Computed values

When a neutral vacancy on the oxygen sublattice (V_O) (next to 1 Sn and 3 Zn) in MgZn3Sn2O8 (space group Imm2, orthorhombic) (relative to the pure elements, supercell of 28 atoms) is calculated with r2SCAN+D3(BJ), the defect formation energy is 4.45 eV.